We ran DFT (r2SCAN) on intermetallic ScHf₂Ir₃ (P4/mmm) and found that its number of electrons in occupied 3d states per Sc atom is 1.8, its centroid of the occupied Sc 3d PDOS (EF = 0) is -3.12 eV, its number of electrons in occupied 5d states per Hf atom is 3.0, its centroid of the occupied Hf 5d PDOS (EF = 0) is -3.74 eV, its number of electrons in occupied 5d states per Ir atom is 8.0 and its centroid of the occupied Ir 5d PDOS (EF = 0) is -3.56 eV.
When Sr₄SbP₂ (I4̄2d) is calculated with r2SCAN+rVV10, the average Bader volume of Sr is 20.4 Å³, the average Bader volume of Sb is 49.1 Å³ and the average Bader volume of P is 40.9 Å³.
We ran DFT (r2SCAN) on the rhodium tin boride Rh₅SnB₂ (Immm) and found that its small-sphere absorption in water over the 400–700 nm range is 15 μm²/μm³ and its small-sphere absorption in water over the 700–1350 nm range is 4.3 μm²/μm³.
We ran r2SCAN+rVV10 on CdSb2F8 (C2/m) and found that its hole effective mass along the b axis is 1.6 mₑ, its m*h (6° off [101]) is 4.8 mₑ and its hole eff. mass (21° from c) is 5.4 mₑ.
We ran r2SCAN+U on the cerium zirconium fluoride CeZrF₇ (P2₁) and found that its number of electrons in occupied 5d states per Ce atom is 0.9, its occupied Ce 5d band center relative to the valence band maximum is -6.37 eV, its number of electrons in occupied 4f states per Ce atom is 1.1, its occupied Ce 4f band center relative to the valence band maximum is -0.27 eV, its number of electrons in occupied 4d states per Zr atom is 1.5 and its occupied Zr 4d band center relative to the valence band maximum is -6.90 eV.
We ran DFT (r2SCAN) on intermetallic Ti₆Pd₅Sn (Immm) and found that its largest spin magnetic moment in an atom-centered sphere is 0.71 Bohr magnetons and its energy difference E_non-AM − EAM between the most stable non-altermagnetic and altermagnetic orders is -19 meV per magnetic atom.
When the barium silver antimonide BaAg₃Sb₂ (P3̄m1) is calculated with r2SCAN+rVV10, the magnitude of CQ(Sb) is 60.5 MHz and the max. NQR freq. (Sb) is 18.2 MHz.
We ran DFT (r2SCAN) on Cs2LiAsO4 (Cmc21) and found that its average Bader volume of Cs is 34.0 Å³, its average Bader volume of Li is 3.1 Å³, its average Bader volume of As is 7.9 Å³ and its average Bader volume of O is 17.8 Å³.
We ran DFT (r2SCAN) on Tl₂Ag(CO₃)₂ (C2/m) and found that its average volume per atom is 16 Å^3/atom.
When Rh6PtAl (C2/m) is calculated with DFT (r2SCAN), the number of electrons in occupied 4d states per Rh atom is 8.2, the centroid of the occupied Rh 4d PDOS (EF = 0) is -2.96 eV, the number of electrons in occupied 5d states per Pt atom is 8.8, the centroid of the occupied Pt 5d PDOS (EF = 0) is -3.83 eV, the number of electrons in occupied 3p states per Al atom is 2.1 and the centroid of the occupied Al 3p PDOS (EF = 0) is -4.10 eV.
We ran DFT (r2SCAN) on the scandium aluminum silicide ScAlSi (P6̄2m) and found that its small-sphere absorption in water over the 400–700 nm range is 12 μm²/μm³ and its small-sphere absorption in water over the 700–1350 nm range is 4.1 μm²/μm³.
When the rubidium sodium cobalt chloride Rb₃NaCo₂Cl₈ (P3̄m1) is calculated with r2SCAN+U+rVV10, the magnitude of CQ(Co) is 8.67 MHz and the max. NQR freq. (Co) is 1.86 MHz.
We ran r2SCAN+rVV10 on the lithium thallium bromide LiTl₂Br₃ (Pnma) and found that its energy above the convex hull is 17 meV/atom, its cohesive energy Ec is 2.99 eV/atom, its density is 5.95 g/cc and its DFT+SOC formation energy is -1.139 eV/atom.
When intermetallic Pd₃Au₂Bi₂ (C2/m) is calculated with DFT (r2SCAN), the density of states at the Fermi energy is 0.31 per eV per atom.
When the hafnium chromium silicide Hf₆CrSi₂ (P6̄2m) is calculated with DFT (r2SCAN), the largest spin magnetic moment in an atom-centered sphere is 2.15 Bohr magnetons.
We ran DFT (r2SCAN) on GdBiO3 (Cm) and found that its elastic stiffness C46 is 0.9 GPa.
We ran DFT (r2SCAN) on Fr3RhF7 (P4/mbm) and found that its spin splitting between the valence band edges is 0.21 eV and its width of the fully spin-polarized energy window above the CBM is 2.41 eV.
We ran DFT (r2SCAN) on intermetallic Hf₄Ru₅Ga (P4/mmm) and found that its PDOS(EF) of hafnium 5d orbitals per eV per atom of Hf is 0.11, its PDOS(EF) of ruthenium 4d orbitals per eV per atom of Ru is 0.16, its PDOS(EF) of gallium 4s orbitals per eV per atom of Ga is 0.006 and its PDOS(EF) of gallium 4p orbitals per eV per atom of Ga is 0.13.
When the calcium platinum germanide Ca₈Pt₂Ge (Cm) is calculated with DFT (r2SCAN), the ρλ figure of merit along the worst transport axis is 101 ×10⁻¹⁶ Ω m².
We ran DFT (r2SCAN) on Zr5Pt3 (P63/mcm) and found that its E_form is -0.9 eV/atom.
When LaYRu2Si4 (Pm) is calculated with DFT (r2SCAN), the E_form is -0.9 eV/atom.
We ran DFT (r2SCAN) on the iridium boride Ir₅B₄ (P6₃/mmc) and found that its PDOS(EF) of iridium 5d orbitals per eV per atom of Ir is 0.44 and its PDOS(EF) of boron 2p orbitals per eV per atom of B is 0.099.
We ran DFT (r2SCAN) on intermetallic Sr₂Cu₃AuGa₄ (P4̄m2) and found that its ρλ figure of merit along the worst transport axis is 27.3 ×10⁻¹⁶ Ω m².
We ran r2SCAN+rVV10 on the barium strontium tin arsenide Ba₂SrSn₂As₄ (C2/m) and found that its reflectance at 450 nm is 39 %, its reflectance at 550 nm is 38 %, its reflectance at 633 nm is 38 % and its reflectance at 650 nm is 38 %.
We ran hybrid DFT (HSE06) on RbK2(CO3)2 (R-3m) and found that its maximum absolute site-projected moment within O spheres is 0.11 Bohr magnetons.
We ran r2SCAN+rVV10 on the cesium indium tin chloride CsIn₂Sn₂Cl₇ (Imm2) and found that its E_form is -1.3 eV/atom.
When CuAlSeS (Cc) is calculated with hybrid DFT (HSE06), the calculated band gap is 2.7 eV.
We ran DFT (r2SCAN) on the barium palladium silicide BaPdSi₄ (C2/m) and found that its shear modulus μ is 48.2 GPa, its Young modulus is 116 GPa, its negative ratio of transverse to axial strain is 0.20, its density is 4.81 g/cc, its hydrostatic bulk modulus is 62.9 GPa and its AU is 0.40.
When Ba8Al10O5(BO3)12 (P-1) is calculated with hybrid DFT (HSE06), the calculated minimum vertical gap between the valence and conduction bands is 6.25 eV and the calculated fundamental gap including spin–orbit effects is 6.25 eV.
We ran DFT (r2SCAN) on Nb3Pd (Cmmm) and found that its average volume per atom is 17 Å^3/atom.
We ran DFT (r2SCAN) on intermetallic Ca₄MgZn₃ (R3̄m) and found that its L* is 80, its a* is -3, its yellowness (b*) is -1 and its C*ab is 3.
We ran DFT (r2SCAN) on intermetallic Sr₃LaPd₈ (R3m) and found that its number of electrons in occupied 5d states per La atom is 2.2, its centroid of the occupied La 5d PDOS (EF = 0) is -2.81 eV, its number of electrons in occupied 4f states per La atom is 0.2, its centroid of the occupied La 4f PDOS (EF = 0) is -2.39 eV, its number of electrons in occupied 4d states per Pd atom is 9.5 and its centroid of the occupied Pd 4d PDOS (EF = 0) is -2.84 eV.